When Mo₆PrS₈ (R-3, No. 148) is calculated with r²SCAN, the bulk modulus is 91 GPa.
We ran r²SCAN on CoY₅Zn₄ (P4/mmm, No. 123) and found that its bulk modulus is 67 GPa.
We ran r2SCAN+rVV10 on C₁₂H₁₆K₂N₁₂O₁₆Zn (C2/m, No. 12) and found that its bulk modulus is 33 GPa.
When Sr2Pd2Ga (Fdd2) is calculated with r²SCAN, the bulk modulus is 54 GPa.
When H₈Na₆V (Fm-3m, No. 225) is calculated with r²SCAN, the bulk modulus is 27 GPa.
When YCo2Ge2 (I4/mmm) is calculated with r²SCAN, the bulk modulus is 123 GPa.
When MnS₄Zn₃ (P-43m, No. 215) is calculated with r²SCAN, the bulk modulus is 74 GPa.
We ran r²SCAN on Cu₃Ni₂Sc₃ (P-62m, No. 189) and found that its bulk modulus is 108 GPa.